First-principles data

| formula | symmetry | functional | average volume per atom [A^3/atom] |
|---|---|---|---|
| ScTiP2 | R-3m | LDA | 16.0 |